Calculated properties

1. olivine-type cadmium orthogermanate: r2SCAN meta-GGA density 6.22 g/cm^3, E_compound − E_competing phases -34 meV atom⁻¹, cohesive energy 4.02 eV atom⁻¹ [measured: density = 6.4 g/cm³ (olivine, direct density measurement)]
2. MgIn2SnAs4 (I-42m, No. 121): r²SCAN+rVV10 density 5.03 g/cm^3, E_compound − E_competing phases 0 meV atom⁻¹, cohesive energy 3.23 eV atom⁻¹
3. AgZn2GaSe4 (I-42m): r2SCAN meta-GGA density 5.45 g/cm^3, E_compound − E_competing phases 9 meV atom⁻¹, cohesive energy 3.03 eV atom⁻¹
4. HgMnAl4Se8 (P-4, No. 81): r2SCAN meta-GGA density 4.61 g/cm^3, E_compound − E_competing phases 1 meV atom⁻¹, cohesive energy 3.65 eV atom⁻¹
5. Zr4BN3 (Cmcm, No. 63): r2SCAN meta-GGA density 6.97 g/cm^3, E_compound − E_competing phases 40 meV atom⁻¹, cohesive energy 7.06 eV atom⁻¹, total density of states (TDOS) at EF 0.33 per eV per atom
6. Sb2O5 (C2/c), no spin: r2SCAN meta-GGA density 6.65 g/cm^3, cohesive energy 4.17 eV atom⁻¹ [measured: Sb2O5 (C2/c): density = 6.7 g/cm³, cohesive energy = 4.2 eV per atom]
7. Cd2OS (I-42d): r2SCAN meta-GGA density 5.59 g/cm^3, E_compound − E_competing phases 72 meV atom⁻¹, cohesive energy 2.95 eV atom⁻¹
8. VBe8Sn3Si4P16 (I-4, No. 82): HSEsol density 3.21 g/cm^3, E_compound − E_competing phases 90 meV atom⁻¹
9. Li2BaP2 (I4/mmm, No. 139): r2SCAN meta-GGA density 3.54 g/cm^3, E_compound − E_competing phases -22 meV atom⁻¹, cohesive energy 3.39 eV atom⁻¹
10. BaAu2 (P6/mmm): r²SCAN+rVV10 density 10.65 g/cm^3, E_compound − E_competing phases -62 meV atom⁻¹, cohesive energy 4.06 eV atom⁻¹, total density of states (TDOS) at EF 0.29 per eV per atom
11. rock-salt zirconium monocarbide: r2SCAN meta-GGA density 6.55 g/cm^3, E_compound − E_competing phases -64 meV atom⁻¹, cohesive energy 7.65 eV atom⁻¹, total density of states (TDOS) at EF 0.13 per eV per atom [measured: density = 6.7 g/cm³ (ceramic, bulk density), cohesive energy = 1530 kJ/mol (B1)]
12. MnRu6Si5 (Cmmm, No. 65): r2SCAN meta-GGA density 8.89 g/cm^3, E_compound − E_competing phases 7 meV atom⁻¹, cohesive energy 5.99 eV atom⁻¹, total density of states (TDOS) at EF 0.24 per eV per atom
13. RuRh8 (I4/mmm, No. 139): r2SCAN meta-GGA density 12.46 g/cm^3, E_compound − E_competing phases -1 meV atom⁻¹, cohesive energy 5.54 eV atom⁻¹, total density of states (TDOS) at EF 1.03 per eV per atom
14. FeSi-type rhenium monosilicide: r2SCAN meta-GGA density 13.14 g/cm^3, E_compound − E_competing phases 53 meV atom⁻¹, cohesive energy 6.31 eV atom⁻¹, total density of states (TDOS) at EF 0.62 per eV per atom [measured: density = 13.08 g/cm³ (cubic)]
15. Sc2GeS (I4_1/amd, No. 141): r2SCAN meta-GGA density 4.16 g/cm^3, E_compound − E_competing phases 3 meV atom⁻¹, cohesive energy 5.25 eV atom⁻¹, total density of states (TDOS) at EF 0.15 per eV per atom
16. La5SbTe4 (I4/mmm, No. 139): r²SCAN+rVV10 density 6.49 g/cm^3, E_compound − E_competing phases 6 meV atom⁻¹, cohesive energy 5.19 eV atom⁻¹, total density of states (TDOS) at EF 0.62 per eV per atom